{"formula": "GeSnSi2O8", "sg": "P3", "xc": "PBEsol", "remark": "doubtful: it includes the strain energy of another functional's geometry", "E_mix (ref. GeSi3O8 and GeSn3O8, both P3) [meV/atom]": 1.108}
{"formula": "tetragonal tungsten silicide", "measured": "formation enthalpy -0.318 eV/atom (MoSi2-type, C11b, 298 K)", "xc": "r2SCAN+SOC", "remark": "doubtful: it includes the strain energy of another functional's geometry", "heat of formation [eV/atom]": -0.3}